DFT results

BaMnP in P4/nmm, (100) surface, 5.7 Å film / r²SCAN / work function 2.70 eV
BaCoSi2 in Pmmn / GGA-PBEsol / bulk modulus 77 GPa
LiScPtGe in F-43m, cubic, silicon dopant on a germanium site (SiGe), 1 in 8 / r²SCAN0 / computed widest gap near the Fermi level 2.215 eV / computed gap between filled and empty levels 2.215 eV
SbSeCl in P21/m, sheet, 1 layer / rVV10 / hole mass (harmonic mean over directions) 0.863 m_e
TiGa in I41/amd, tetragonal, (001) slab, 19.2 Å film / SCAN+rVV10 / work function 3.79 eV
Fe6BSiGe in P-6 / WC / density of states within about 0.4 eV of the Fermi level 0.689 states/eV per atom / spin polarisation near the Fermi level -41.58 % / largest spin moment on one atom 2.169 μB / magnetocrystalline anisotropy (positive for an easy axis) 0.008 meV/atom / magnetocrystalline anisotropy per volume (positive for an easy axis) 0.114 MJ/m³ / orbital moment of the most magnetic element 0.060 μB
Ag3MnF7, (010) slab, about 11 Å thick (on the ordered crystal's own axes) / GGA-PBEsol / largest spin moment on one atom 2.487 μB
Y5Nb2O12 in C2/m, monoclinic / MACE-MPA-0 (machine-learned potential) / volume 13.7 Å³/atom
Y4CSeS in Imma / r²SCAN / volume 23.8 Å³/atom
Ta2RhC in R-3m, neutral C vacancy, 28-atom cell / r²SCAN / mean outward shift of the defect site's first shell of neighbours 0.001 Å / largest shift of a host atom 0.035 Å
HfPd2Cu, (100) slab, about 8 Å thick ({110} on the underlying tetragonal axes), with Au for the outermost Cu / HSE / computed band gap 0.00 eV
Ni3Cu3Al2 in P3m1, trigonal, palladium dopant on a nickel site (PdNi) (next to 12 Ni), 16.7% Pd / GGA-PBEsol / density of states within about 0.4 eV of the Fermi level 0.804 states/eV per atom / spin polarisation near the Fermi level -26.18 % / net spin moment of the cell 1.819 μB / largest spin moment on one atom 0.598 μB
Ni4Cu2Ag2InSn3 in Imm2 / r²SCAN / density of states within about 0.4 eV of the Fermi level 0.475 states/eV per atom / energy of mixing from Ni2CuAgIn2 and Ni2CuAgSn2 in the Amm2 structure -11.29 meV/atom
MgGdIn in P-62m, neutral Ar interstitial, 27-atom cell, from the pure elements / GGA-PBEsol / defect formation energy 4.72 eV
Co3Ni5 in Cmmm / r²SCAN / longitudinal speed of sound in a polycrystal 5.913 km/s / transverse speed of sound in a polycrystal 2.889 km/s / elastic Debye temperature 439.7 K
Ru2Ni2Cu in I4/mmm, tetragonal, (110) slab, 5.5 Å film / r²SCAN / surface energy 2.68 J/m2
PbCO2Cl in C2/m, monoclinic, phosphorus dopant on a carbon site (PC), 1 in 8 / HSE (remark: doubtful: the cell's symmetry or starting geometry may have kept it from a lower structure) / substitution energy 0.56 eV
La2SeF2Cl2 in R-3m, rhombohedral / PET-MAD-S 1.6+D3(BJ) (machine-learned potential) / energy of formation -3.40 eV/atom
LiLa4Ti3O12 in P-1, triclinic, neutral lanthanum antisite on the titanium site (LaTi) (site 1 of 3), 40-atom cell / HSE / net spin moment of the cell 1 μB / largest spin moment on one atom 0.485 μB
Fr2SnI4, (100) slab, about 9 Å thick (on the ordered crystal's own axes), with Cl for the outermost I / HISS / computed band gap 2.04 eV
Fr2Cs2CuBr3 in Cmmm, orthorhombic / PET-MAD-S 1.6 (machine-learned potential) / volume 48.7 Å³/atom
Ti3Cu4Al2 in P-3m1, trigonal, cadmium dopant on an aluminum site (CdAl), 1 in 8 / r²SCAN / substitution energy 1.09 eV
NaLiZnSe2 in C2/m, monoclinic / HSE / volume 22.5 Å³/atom
Rb2LiRhBr6 in P-3m1, trigonal / SevenNet-l3i5+D3(BJ) (machine-learned potential) / energy of formation -1.43 eV/atom
Nb4VRu in P4/mmm, tetragonal, (101) slab, 9.0 Å film / BLYP / computed band gap 0.00 eV
Sb3AsSe8 in Cm / r²SCAN / hole mass (harmonic mean over directions) 0.264 m_e
MgLa2Zn3Ga4 in C222, orthorhombic / mBEEF / density of states within about 0.4 eV of the Fermi level 0.320 states/eV per atom
Ta6Nb5 in C2/m, (100) surface, 17.6 Å film / HSE / computed band gap 0.00 eV
FeWO4Cl in P4/nmm, sheet, 1 layer / TASK (remark: not the ground state; doubtful) / hole mass (harmonic mean over directions) 4.660 m_e
Hf5Ge3 in P63/mcm, Ta substituting for Hf (15-fold site), 1 in 20 / HSE / density of states within about 0.4 eV of the Fermi level 0.404 states/eV per atom
ScInAl2N4 in P3m1, trigonal / HSE / computed widest gap near the Fermi level 2.200 eV / computed gap between filled and empty levels 2.200 eV
cubic Zr3N4 / HSE / computed widest gap near the Fermi level 1.566 eV / computed gap between filled and empty levels 1.566 eV; vs measured: band gap 1.6 eV (cubic Th3P4 type, direct; spectroscopy combined with theory, soft X-ray spectroscopy)